Calculated properties

When Sc3RuGe3 (space group C2/m, No. 12) is calculated with r2SCAN, the energy of formation is -0.84 eV/atom. We ran r2SCAN on Li2Ba2UN4 (space group C2/m, No. 12) and found that its calculated least direct gap is 1.34 eV and its calculated band gap with spin-orbit coupling is 1.22 eV. When Y2MgNiO6 (space group R-3, No. 148) is calculated with HSE06, the calculated least direct gap is 3.46 eV and the calculated band gap with spin-orbit coupling is 2.91 eV. When Y4Zr2Sn3N3 (space group C2/c) is calculated with r2SCAN, the nearest neighbours (Zr–N) is 2.27 Å, the nearest neighbours (Y–N) is 2.42 Å and the nearest neighbours (Sn–Sn) is 3.09 Å.